Computed values

| crystal | space group | system | functional | result |
|---|---|---|---|---|
| FeAl₂ | Fd3̄m, #227 | neutral point defect V_Al (12-fold site), 24-atom supercell | DFT-PBEsol | density of states N(E) averaged over approximately E_F ± 0.4 eV 0.723 states/eV per atom |
| rock-salt TiC | Fm3̄m, #225 | - | optPBE-vdW | density of states N(E) averaged over approximately E_F ± 0.4 eV 0.161 states/eV per atom |
| Hf₃Nb₃TiC₇ | Cm, #8 | neutral point defect V_C (site 4 of 7), 42-atom supercell | DFT-PBEsol | density of states N(E) averaged over approximately E_F ± 0.4 eV 0.272 states/eV per atom |
| L12 Ni₃Al | - | point defect As_Al, sublattice concentration 1/8 | DFT-PBEsol | density of states N(E) averaged over approximately E_F ± 0.4 eV 0.957 states/eV per atom; spin polarisation of the electronic states near the Fermi level -16.75 %; cell spin magnetic moment 3.872 μ_B; largest atomic spin magnetic moment 0.182 μ_B |